Calculated properties

Si2H6* → SiH3SiH2* + H* on acac-precovered Ru(0001) (2.5 acac/nm²), 1.59 nm² cell, acac: acetylacetonate by optB88-vdW//rev-vdW-DF2 (remark: the same calculation in rev-vdW-DF2 missed its lab check on clean surfaces' barriers; any barrier to entering the layer is left out) -> energy of the transition state relative to the gas-phase reactant -3.98 eV
the reaction HCHO* → CH2* + O* on Ir(111) precovered with 1.9 (Cp) per nm², 1.61 nm² cell by r2SCAN+rVV10//rev-vdW-DF2 (remark: the same calculation in rev-vdW-DF2 missed its lab check on clean surfaces' barriers; the layer has a lower arrangement that the search missed; any barrier to entering the layer is left out) -> energy of the transition state relative to the gas-phase reactant -0.19 eV
reaction Mo((CH3)3CN)2(N(CH3)2)2* → Mo((CH3)3CN)2(N(CH3)2)* + N(CH3)2* on Mo(321) precovered with 9.0 NH per nm², supercell area of 1.67 nm² by optB88-vdW//rev-vdW-DF2 (remark: the same calculation in rev-vdW-DF2 missed its lab check on clean surfaces' barriers; the layer rearranges into a higher form than its reference, and a lower one may exist; the search may have missed a lower arrangement of the layer; any barrier to entering the layer is left out) -> energy of the transition state relative to the gas-phase reactant -2.04 eV
the reaction N2H4* → NH2NH* + H* on Rh(211) precovered with 2.8 CH2CHCH2 per nm², 1.07 nm² cell by RPBE//rev-vdW-DF2 (remark: any barrier to entering the layer is left out) -> energy of the transition state relative to the gas-phase reactant 0.63 eV